Calculated properties

an O vacancy near the interface of amorphous SiO2 on amorphous InGaZnO4, 1.3 Å into the amorphous InGaZnO4 from interface 1, at a site bonded to 1 Ga + 2 In by HISS (remark: one site in one model; the glass itself may hold the carrier; not converged with the cell's size; a lower structure may be missing; the same calculation in HSE06 missed its lab check) → transition level above valence band of amorphous InGaZnO4 (+2/0) 3.35 eV